Calculated properties

With r2SCAN+U, we obtain for Mg30NiCoO32 (space group P4/mmm) a Co quadrupolar coupling magnitude of 108 MHz and a maximum cobalt nuclear quadrupole resonance (NQR) frequency of 23.2 MHz. Calculations on tetragonal Ag1 Al2 Cu1 (space group No. 123) with DFT-r2SCAN yield a L* value of 88, a colour parameter a* of 2, a CIELAB b* of 4 and a chroma (C*$_{ab}$) of 5.